Calculated properties

| Crystal | Space group | Method | Shear modulus (Hill average) [GPa] | Young's modulus (Hill average) [GPa] | Poisson's ratio (Hill average) | Longitudinal speed of sound in a polycrystal [km/s] | Transverse speed of sound in a polycrystal [km/s] | Elastic Debye temperature [K] |
|---|---|---|---|---|---|---|---|---|
| Ir4Zn3In3 | P2/m | PET-MAD-S 1.6 (machine-learned potential) | 40.02 | 109.6 | 0.370 | 3.962 | 1.801 | 232.3 |